hexagonal GaN, complex of B on the Ga site and Be on the Ga site, charge 0, spin 1/2, about Cs symmetry, nucleus: Ga with 4 N at 1.95 Å, 4.5 Å from the atom with the most spin, mean of 2 alike
functional: HSE06 hybrid DFT
remark: the isotropic part lacks core polarization
Fermi contact term for ⁶⁹Ga: -4.66 MHz
dipolar hyperfine coupling T(⁶⁹Ga) (A∥ = A_iso + 2T): 0.45 MHz